## single Mn atom adsorbed on monolayer 1T-PtSe$_{2}$
r2SCAN+rVV10 results
remark: may depend on the cell and k-mesh
adatom–Se bond length (shortest) at the lowest-barrier diffusion transition state: 2.33 Å
saddle-point height over the outermost atom of the clean surface, lowest-energy hopping path: 0.34 Å
net atomic charge from Bader analysis at the saddle of the easiest hop: 1.05 e
magnitude of the adatom's Hirshfeld spin moment at the transition state of the lowest-barrier hop: 4.06 Bohr magnetons